Relaxed structures from a DFT study of these cases:
- an O dangling bond (backed by one Hf) with Cl in place of the O near the interface of amorphous HfO2 on monolayer MoS2
- an O dangling bond (backed by one Hf) near the interface of amorphous HfO2 on monolayer MoS2

They can include metastable forms and reference structures, such as a clean host or a free molecule. Learned potentials proposed many of the starting structures, and made any amorphous part.

A periodic cell (ClH7Hf46Mo16O95S32, charge +1, net moment 1 μB), relaxed in HSE06+D3(BJ):
197
Lattice="12.6898 0 0 0 10.9897 0 0 0 19.6023" pbc="T T T"
S 1.395 1.508 1.527
S 4.543 1.515 1.533
S 7.714 1.515 1.5
S 10.919 1.52 1.52
S 6.13 4.25 1.514
S 9.328 4.232 1.504
S 12.506 4.24 1.517
S 1.403 6.995 1.514
S 4.537 7.017 1.545
S 7.717 6.999 1.47
S 10.924 6.987 1.466
S 2.985 9.762 1.522
S 6.125 9.771 1.523
S 9.333 9.786 1.482
S 12.522 9.761 1.476
S 2.97 4.252 1.555
Mo 9.312 0.606 3.024
Mo 12.495 0.582 3.045
Mo 7.726 3.346 3.033
Mo 6.146 6.091 3.036
Mo 9.319 6.089 2.994
Mo 12.495 6.084 3.033
Mo 1.393 8.829 3.035
Mo 7.732 8.842 2.997
Mo 10.926 8.831 2.987
Mo 2.966 0.595 3.073
Mo 6.139 0.601 3.055
Mo 1.384 3.331 3.077
Mo 4.56 3.34 3.071
Mo 10.91 3.345 3.056
Mo 2.973 6.086 3.075
Mo 4.56 8.841 3.067
S 7.757 7.025 4.512
S 10.889 7.009 4.525
S 9.333 9.73 4.504
S 12.491 9.724 4.543
S 1.365 1.49 4.591
S 4.561 1.508 4.604
S 7.733 1.519 4.573
S 10.884 1.496 4.577
S 2.979 4.252 4.612
S 6.158 4.267 4.579
S 9.312 4.279 4.565
S 12.484 4.27 4.59
S 1.378 7.004 4.584
S 4.577 7.003 4.594
S 2.965 9.741 4.593
S 6.171 9.748 4.581
H 9.048 10.116 6.682
H 11.18 7.402 7.042
O 2.434 1.972 7.2
H 9.028 3.416 7.179
Cl 6.802 6.26 7.229
O 11.832 10.627 7.249
O 12.043 2.554 7.314
O 9.105 10.808 7.344
O 12.082 7.488 7.36
Hf 10.702 1.19 7.571
O 1.561 4.739 7.611
O 3.589 6.606 7.624
O 5.21 3.753 7.808
O 4.262 9.76 7.829
O 8.958 2.799 7.92
O 1.854 9.744 7.94
Hf 3.045 0.477 8.317
O 5.117 1.047 8.27
Hf 1.019 2.83 8.333
Hf 3.568 4.714 8.289
O 10.958 4.989 8.353
Hf 12.611 9.264 8.399
O 7.527 9.001 8.507
Hf 0.058 5.79 8.574
Hf 3.203 8.195 8.63
Hf 6.522 2.586 8.679
Hf 5.927 10.214 8.856
O 1.24 7.497 9.055
O 7.454 0.662 9.265
O 1.004 1.087 9.296
Hf 7.225 7.133 9.421
O 10.65 8.813 9.414
Hf 9.069 10.057 9.403
O 10.443 0.692 9.454
O 9.066 6.388 9.476
O 2.901 3.183 9.58
O 7.446 4.334 9.599
Hf 9.579 4.363 9.627
O 5.272 8.036 9.581
O 0.5 4.227 9.875
O 3.697 5.497 10.18
O 3.12 0.133 10.323
O 0.394 9.685 10.347
O 12.177 6.523 10.463
O 5.903 2.502 10.552
O 11.068 3.154 10.605
O 3.021 8.246 10.752
O 8.372 8.474 10.84
O 5.749 10.535 10.79
Hf 10.211 7.313 10.958
O 8.52 2.595 11.06
O 6.469 6.205 11.138
Hf 1.131 0.49 11.191
Hf 0.847 7.931 11.179
Hf 10.275 1.529 11.349
Hf 4.57 6.937 11.309
O 8.845 10.874 11.318
Hf 7.067 1.03 11.438
O 10.247 5.311 11.392
Hf 2.937 3.936 11.467
Hf 6.819 4.116 11.585
Hf 12.181 4.634 11.643
Hf 4.001 10.166 11.87
O 1.498 5.349 11.969
O 1.773 2.256 12.102
O 11.618 8.24 12.137
O 12.018 0.727 12.214
O 4.867 4.212 12.311
O 5.179 8.569 12.494
O 2.029 10.194 12.482
Hf 8.243 9.268 12.775
O 9.263 7.371 12.989
O 1.495 7.835 13.03
O 4.522 0.597 13.056
O 6.837 2.396 13.063
O 8.175 4.645 13.056
O 3.743 6.504 13.157
O 7.112 10.841 13.187
O 9.79 1.651 13.324
O 12.296 3.543 13.375
O 9.933 9.797 13.541
O 2.772 3.977 13.695
O 12.181 6.117 13.655
Hf 1.769 6.027 13.987
Hf 1.307 2.556 14.148
Hf 11.043 7.914 14.067
Hf 11.169 0.32 14.155
O 6.008 5.927 14.224
Hf 8.528 2.987 14.299
Hf 5.01 7.718 14.337
Hf 8.044 6.257 14.407
O 7.173 8.29 14.391
Hf 1.588 9.408 14.384
Hf 5.885 0.869 14.452
Hf 4.624 4.439 14.46
O 12.242 9.552 14.551
O 1.684 0.494 14.675
O 3.545 9.071 14.842
O 9.991 6.158 15.138
O 4.78 2.474 15.158
Hf 11.56 4.752 15.174
O 0.924 4.519 15.325
O 12.434 1.72 15.358
O 1.349 7.495 15.375
O 10.18 3.247 15.465
O 7.81 4.509 15.53
O 3.414 5.783 15.487
O 7.513 1.762 15.553
O 5.7 10.282 15.678
O 10.178 0.504 15.832
O 9.941 8.687 15.898
O 2.248 2.548 16.117
O 11.982 6.504 16.425
O 5.23 7.787 16.364
O 7.833 6.921 16.488
O 5.272 4.478 16.623
Hf 7.056 8.886 16.579
O 1.635 9.634 16.647
Hf 1.268 0.678 16.72
Hf 3.876 9.47 16.85
Hf 11.219 2.053 17.043
Hf 4.218 2.412 17.112
Hf 10.175 7.088 17.116
O 11.825 4.045 17.163
Hf 0.82 7.685 17.244
O 8.069 10.495 17.198
O 3.325 0.49 17.314
Hf 1.21 3.943 17.293
Hf 7.184 5.052 17.334
O 12.063 0.093 17.432
Hf 10.256 10.155 17.371
Hf 7.738 1.53 17.517
Hf 3.783 5.939 17.451
O 3.052 7.872 17.812
O 5.793 1.536 17.942
O 1.618 5.879 17.864
O 11.624 8.421 17.947
O 0.536 2.176 18.02
O 3.232 3.951 18.063
O 9.734 1.256 18.208
O 7.799 3.417 18.158
O 9.163 5.634 18.232
O 5.636 9.413 18.151
O 8.991 8.482 18.285
O 5.649 6.092 18.529
H 5.824 10.296 18.494
H 9.539 4.823 18.579
H 5.803 6.956 18.919
H 8.859 8.278 19.21
